DFT results

Within r²SCAN+rVV10, a-Hf-Si-O-N (cation ratio Hf:Si = 74:26, N/(N+O) = 0.43) (remark: a learned potential made the glass; this method failed its lab check; its conductivities tend to be low) is found to have a κAF at 300 K of 0.711 W m-1 K-1 and a thermal diffusivity coefficient at 300 K of 0.302 mm²/s.